Simulation summary

## cation-terminated In0.5Ga0.5As(001) capped with Al2O3, model's 20 In atoms bonded to four As in the In0.5Ga0.5As in a stack
PBEsol on HSE06 geometries results
remark: atoms' shifts narrowly missed their lab check; one small model of the interface; the alloy is an ordered stand-in
average initial-state indium 3d core-level binding energy shift with respect to the mean line position within the In0.5Ga0.5As: 0.00 eV
lowest initial-state contribution to the indium 3d chemical shift from the mean peak position inside the In0.5Ga0.5As: -0.11 eV
highest initial-state contribution to the In 3d XPS shift from the mean line inside the In0.5Ga0.5As: 0.06 eV

## model 2 of the amorphous SiO2/amorphous InGaZnO4 heterostructure, model's 8 In atoms bonded to six O in the amorphous InGaZnO4 in a stack
PBEsol on HSE06 geometries results
remark: atoms' shifts narrowly missed their lab check; one small model of the interface
average initial-state indium 3d core-level binding energy shift with respect to the mean line position within the amorphous InGaZnO4: -0.10 eV
minimum initial-state ΔBE(In 3d) vs. mean line in the a-InGaZnO4 interior: -0.42 eV
maximum In 3d binding-energy shift in the initial-state approximation, referenced to the mean in the amorphous InGaZnO4 interior: 0.38 eV